First-principles data

Compound	Symmetry	System	Functional	Remark	Result
tetragonal CdZnGeSe4	I-4, #82	(001) in-plane biaxial strain of -3%	PBEsol+D3	doubtful	harmonic average of the effective mass of holes over crystal directions 0.758 m₀
monoclinic Te2O2SeS	Pm, #6	(001) in-plane biaxial strain of +2%	rev-vdW-DF2	doubtful: it relaxed to a cell whose proportions differ from the given one's by over 8%	harmonic average of the effective mass of holes over crystal directions 0.535 m₀; median optical excitation energy 3.102 eV; E_strained − E_unstrained 3.621 meV atom⁻¹; average in-plane normal stress (+ tensile, − compressive) 1.565 GPa
NpSi2	C2/c	-	HSE	-	magnetic moment 0.00 μB/atom
trigonal RuTi2O6	P312, #149	biaxially strained by +1.5% in the (0001) plane, cell otherwise fixed	GGA-PBEsol	-	magnetic moment 0.22 μB/atom